Computed values

| Crystal | Space group | System | Method | Remark | Δγ per 1% of sites (dilute random solution estimate) [mJ/m²] |
|---|---|---|---|---|---|
| Al | Fm3̄m, no. 225 | substitutional Pb on the Al site at the (111) intrinsic stacking fault | r2SCAN (VASP) | this method missed its lab check | -7.2 |